## fluorite-type CoSi2 in Fm-3m, no. 225, neutral N interstitial (N_i), periodic cell with 24 atoms
GGA-PBEsol results
near-Fermi-level density of states (DOS, window half-width ≈ 0.4 eV): 0.296 states/eV per atom

## trigonal SnPtS2Se2 in P3m1, no. 156, P on the Se site (PSe) (site 1 of 4), 1/12 substitution
r2SCAN+D3(BJ) results
unit-cell parameter a: 3.686 Å
c-axis lattice parameter: 22.77 Å
average distance from the impurity site to the 3 nearest atoms: 2.320 Å
volumetric strain based on volume per atom: -1.004 %

## tetragonal Sc3In2AlN6 in P4mm, no. 99, neutral Sc monovacancy (VSc) (site 2 of 3), 48-atom supercell, referenced to the pure elements
MACE-MPA-0+D3(BJ) (machine-learned potential) results
ΔEf: 6.80 eV

## cubic RhAl2 in Fm-3m, no. 225
GGA-PBEsol results
near-Fermi-level density of states (DOS, window half-width ≈ 0.4 eV): 0.419 states/eV per atom

## LiCoO2 in P4/mmm, F substituting for O (next to 2 Co and 4 Li), 25% F
GGA-PBE results
remark: doubtful
unit-cell parameter a: 2.864 Å
c-axis lattice parameter: 4.377 Å
average distance from the impurity site to the 6 nearest atoms: 2.182 Å
volumetric strain based on volume per atom: 9.429 %

## Ba2HfZrO6 in P4/mmm
GGA-PBEsol results
unit-cell parameter a: 4.169 Å
c-axis lattice parameter: 8.339 Å

## monoclinic ordered KCl0.6Br0.4 in C2/m, no. 12
PET-MAD-S 1.6 (machine-learned potential) results
ΔEf: -2.19 eV per atom

## Nb2CN in Imm2, (100) surface, 4.5 Å film
GGA-PBEsol results
surface energy: 3.08 J/m^2

## hexagonal ordered Ta0.5Nb0.5C in P-6m2, no. 187, (11-20) slab, 5.5 Å thick layer
GGA-PBEsol results
remark: doubtful
near-Fermi-level density of states (DOS, window half-width ≈ 0.2 eV): 0.264 states/eV per atom

## monoclinic ordered PtS0.5Se0.5Te in Pm, no. 6, As on the S site (AsS), with 25% arsenic
PBE+D3(BJ) results
unit-cell parameter a: 4.849 Å
unit cell dimension b: 3.885 Å
c-axis lattice parameter: 6.735 Å
average distance from the impurity site to the 3 nearest atoms: 2.557 Å
volumetric strain based on volume per atom: 0.556 %

## Y2O3 in R-3c, (0001) surface, 5.1 Å film
GGA-PBE results
surface energy: 1.27 J/m^2
experiment: Y2O3 (cubic, Ia-3): mean surface energy = 1.66 J/m² (surface enthalpy)

## NiAs-type CrSb, (11-20) slab, 8.0 Å thick layer
GGA-PBEsol results
near-Fermi-level density of states (DOS, window half-width ≈ 0.4 eV): 0.634 states/eV per atom
spin polarisation in the vicinity of the Fermi level: 41.42 %
maximum atom-resolved spin moment: 3.368 μB